a 5-layer stack of BN in Ab Ba Ac Ba Ab stacking (sites labeled bottom to top, uppercase for anions and lowercase for cations) was studied in rev-vdW-DF2 (remark: not checked against measurements), where its VBM relative to the vacuum level above equals -6.038 eV and its conduction-band minimum (CBM) measured from the upper-surface vacuum level equals -1.760 eV.